1. Al4 Ga1 In1 P3 Sb3 (space group #6): DFT (r2SCAN) average distance between Al and its 4 nearest neighbours 2.520 Å, average distance between In and its 4 nearest neighbours 2.625 Å
2. ordered Ga₀.₅Al₀.₁₂₅In₀.₃₇₅As₀.₇₅Sb₀.₂₅ (space group #8): DFT (r2SCAN) average distance between Al and its 4 nearest neighbours 2.547 Å, average distance between In and its 4 nearest neighbours 2.657 Å